First-principles data

Within DFT (r2SCAN), In at the Ge position (In_Ge) in Be2Ge2PAs3 [C2] (12.5% In doping) is found to have a lattice constant a of 12.09 Å, a lattice constant b of 5.356 Å, a lattice constant c of 5.352 Å, a mean distance from the doped site to its 4 nearest neighbours of 2.562 Å and a change in volume per atom of 1.378 %.

Within DFT (r2SCAN), O at the S position (O_S) (site 2 of 2) in Y4AlS3 [Cmmm] (1 in every 12 substituted) is found to have a lattice constant a of 8.254 Å, a lattice constant b of 11.41 Å, a lattice constant c of 3.873 Å and a change in volume per atom of 0.392 %.

Th5Pb4 [P63/mcm] was studied in DFT (r2SCAN), where its lattice constant a equals 9.828 Å and its lattice constant c equals 6.652 Å.

Within DFT (r2SCAN), Pb at the Ga position (Pb_Ga) in Ca2GaAl [Cmcm] (1 in every 8 substituted) is found to have a lattice constant a of 9.302 Å, a lattice constant b of 7.690 Å, a lattice constant c of 5.582 Å, a mean distance from the doped site to its 2 nearest neighbours of 2.913 Å and a change in volume per atom of 1.536 %.